{"compound": "MgIn₂Te₄", "space_group": "I4̄, tetragonal", "method": "PBEsol, with HSE06's band energies", "acoustic scattering fraction of the p-type resistivity ρ_ac/ρ (nearest 5%) [%]": 10, "τ_m (holes) [fs]": 31, "μ_p ∥ c (uniaxial crystal) [cm2/V·s]": 72, "hole mobility μ_h along the most favorable axis, calculated with full matrix elements [cm2/V·s]": 86, "p-type Seebeck coefficient magnitude predicted by that model for 10¹⁸ carriers/cm³ [μV K⁻¹]": 450, "hole density-of-states effective mass (HSE06 bands) [m₀]": 0.68}
{"compound": "Mo₂O₃", "space_group": "R3̄c, rhombohedral", "method": "HSE06", "remark": "without scattering by spins, k-mesh untested", "aa component of the lattice thermal conductivity tensor at 300 K (phonon Boltzmann equation, DFT-HSE06) [W m-1 K-1]": 4.28, "lattice thermal conductivity κ_b at 300 K from HSE06 BTE calculations [W m-1 K-1]": 4.28, "HSE06 κ_ph(300 K) along the crystallographic c axis from the Peierls–Boltzmann equation [W m-1 K-1]": 14.52, "directionally averaged lattice thermal conductivity κ_L of the isotopically pure crystal at 300 K from the HSE06 phonon BTE [W m-1 K-1]": 7.87, "κ_L along the highest-κ_L direction (BTE, HSE06, 300 K) [W m-1 K-1]": 14.52}
{"compound": "Rh₄ZnSi₂", "space_group": "P4/mmm, tetragonal", "method": "r2SCAN", "shear modulus G [GPa]": 99, "Young modulus [GPa]": 260}
{"compound": "MgZr4N5", "space_group": "I4/m", "method": "r2SCAN", "degree of current spin polarization (negative when minority-spin dominated) [%]": 0.00, "lowest intraband plasma frequency over all polarization directions [eV]": 4.86, "plasma frequency maximized over polarization directions [eV]": 7.19, "ρλ figure of merit [10⁻¹⁶ Ω m²]": 13.1, "ρλ along the best axis [10⁻¹⁶ Ω m²]": 8.5, "resistivity scaling figure of merit ρ_0 × λ (worst axis) [10⁻¹⁶ Ω m²]": 18.0}
{"compound": "Gd₂W₂O₉", "space_group": "P2₁/c, monoclinic", "method": "r2SCAN", "E_form [eV atom⁻¹]": -3.0, "expt.": "formation enthalpy -3795 kJ/mol (298 K)"}
{"compound": "Zr₃AsTe₃", "space_group": "R3m, rhombohedral", "method": "r2SCAN+rVV10", "theoretical density [g/cc]": 6.68, "formation energy with respect to competing phases [meV per atom]": 98, "cohesive energy [eV atom⁻¹]": 5.13, "DOS(E_F) [per eV per atom]": 0.62}
{"compound": "YNi₄P₂", "space_group": "P4₂/mnm, tetragonal", "method": "r2SCAN", "calculated energy gap [eV]": 0.0}
{"compound": "corundum-type Mg4Ta2O9", "space_group": "P-3c1", "system": "(10-12) surface", "method": "r2SCAN", "surface energy per unit area [J/m2]": 1.3}
{"compound": "Cs₄O", "space_group": "I4₁/amd, tetragonal", "system": "(100) facet", "method": "r2SCAN+rVV10", "WF [eV]": 1.9}
{"compound": "PrCuIn", "space_group": "P-62m", "method": "r2SCAN+rVV10", "remark": "4f moments left out", "net spin moment [μB/atom]": 0.0}
{"compound": "Mg₂CdTe₃", "space_group": "Imm2, orthorhombic", "system": "(010) facet", "method": "r2SCAN+rVV10", "surface energy per unit area [J/m2]": 0.4}
{"compound": "Ti₂VO₄", "space_group": "Fdd2, orthorhombic", "system": "temperature: 300", "method": "HSE06", "proportion of heat-carrying phonon scattering due to 4-phonon interactions at 300 K (Peierls-Boltzmann equation, HSE06 hybrid functional) [%]": 3.1, "cutoff MFP giving half of the total lattice thermal conductivity at 300 K by the BTE with the HSE06 hybrid functional [nm]": 37.7}
{"compound": "Nb₁₃In₃", "space_group": "Fm3̄, cubic", "system": "(210) facet", "method": "r2SCAN", "surface energy per unit area [J/m2]": 2.2}
{"compound": "BeZnSn2Sb4", "space_group": "I-4", "method": "HSE06", "calculated energy gap [eV]": 0.7}
{"compound": "SmZnPO", "space_group": "R-3m", "method": "DD-r2SCANH", "remark": "4f levels left out", "calculated energy gap [eV]": 2.2}
{"compound": "KBaPO4", "space_group": "Pnma", "system": "temperature: 300", "method": "HSE06", "κ_L along the highest-κ_L direction (BTE, HSE06, 300 K) [W m-1 K-1]": 0.89, "directionally averaged lattice thermal conductivity κ_L of the isotopically pure crystal at 300 K from the HSE06 phonon BTE [W m-1 K-1]": 0.84, "proportion of heat-carrying phonon scattering due to 4-phonon interactions at 300 K (Peierls-Boltzmann equation, HSE06 hybrid functional) [%]": 27.0, "cutoff MFP giving half of the total lattice thermal conductivity at 300 K by the BTE with the HSE06 hybrid functional [nm]": 3.9, "aa component of the lattice thermal conductivity tensor at 300 K (phonon Boltzmann equation, DFT-HSE06) [W m-1 K-1]": 0.87, "lattice thermal conductivity κ_b at 300 K from HSE06 BTE calculations [W m-1 K-1]": 0.89}
{"compound": "Cu₂ZnSiSe₄", "space_group": "I4̄2m, tetragonal", "method": "r2SCAN+rVV10", "theoretical density [g/cc]": 5.34, "formation energy with respect to competing phases [meV per atom]": 6, "cohesive energy [eV atom⁻¹]": 3.67, "expt.": "Cu2ZnSiSe4 (orthorhombic, Pmn21): density 5.25 g/cm³ (calculated from lattice parameters)"}
{"compound": "CaSi₇N₁₀", "space_group": "Pc, monoclinic", "method": "r2SCAN+rVV10", "E_form [eV atom⁻¹]": -1.3}
{"compound": "BaO₃", "space_group": "Aea2, orthorhombic", "method": "r2SCAN", "E_form [eV atom⁻¹]": -1.5}
{"compound": "MnPt₂", "space_group": "I4₁/amd, tetragonal", "method": "r2SCAN", "bandwidth of hyperbolic dispersion [eV]": 0.00, "chroma in the L*a*b* color space": 1, "lightness L*": 82, "CIELAB red–green component": 1, "colour coordinate b*": 0.0, "smallest principal value of ħω_p [eV]": 2.08}
{"compound": "Ca₂MnO₄", "space_group": "I4₁/acd, tetragonal", "method": "r2SCAN", "net spin moment [μB/atom]": 0.0}
{"compound": "BeO", "space_group": "P4₂/mnm, tetragonal", "method": "PBEsol, with the gap widened to HSE06's", "ε_∞ (scissor-corrected to the HSE06 gap)": 2.8, "static relative permittivity ε_r with the bandgap opened to match HSE06": 6.8}
{"compound": "Sc₃Ir₂Cu", "space_group": "Cmmm, orthorhombic", "method": "r2SCAN, for the best-conducting or the mean polarisation", "remark": "above a zero of ε1 at 2.53 eV that is too damped to count", "lowest plasmon energy for the most conductive or the average polarisation [eV]": 12.71}
{"compound": "Ca₂SnO₄", "space_group": "Pbam, orthorhombic", "method": "Boltzmann equation in r2SCAN", "fraction of the phonon thermal conductivity carried by interband tunneling at 300 K (r2SCAN BTE) [%]": 3.08, "ratio of largest to smallest principal lattice thermal conductivity at 300 K from the phonon Boltzmann equation at the r²SCAN level": 1.94, "lattice thermal conductivity along the least conductive direction at 300 K (r2SCAN) [W m-1 K-1]": 8.72, "mean phonon Γ/ω at 300 K (r2SCAN BTE) [%]": 1.41, "directionally averaged lattice thermal conductivity κ_L at 300 K from the r2SCAN phonon BTE [W m-1 K-1]": 11.48}
{"compound": "Pt₂InBi", "space_group": "P6̄m2, hexagonal", "method": "r2SCAN", "calculated energy gap [eV]": 0.0}
{"compound": "Ag₂HgGeSe₄", "space_group": "I4̄2m, tetragonal", "method": "HSE06", "calculated minimum direct band gap [eV]": 0.51, "calculated band gap including spin-orbit coupling [eV]": 0.42}
{"compound": "NiPd₆Ga₂", "space_group": "Fmmm, orthorhombic", "method": "r2SCAN", "atomic volume [Å³ per atom]": 14}
{"compound": "Ti₆GaSb", "space_group": "Pm3̄, cubic", "method": "r2SCAN", "calculated energy gap [eV]": 0.0}
{"compound": "triclinic BiNbO₄", "system": "(001) facet", "method": "r2SCAN", "ionization potential [eV]": 7.0}
{"compound": "scheelite-type CaSeO₄", "system": "(114) facet", "method": "r2SCAN+rVV10", "surface energy per unit area [J/m2]": 0.8}
{"compound": "rocksalt ScN", "space_group": "Fm3̄m, cubic", "method": "r2SCAN+rVV10", "net spin moment [μB/atom]": 0.0}
{"compound": "Co₂Ni₄Cu", "space_group": "R3̄m, rhombohedral", "method": "r2SCAN, with independent particles", "film extinction coefficient at 365 nm": 3.21, "film refractive index at 365 nm": 1.53}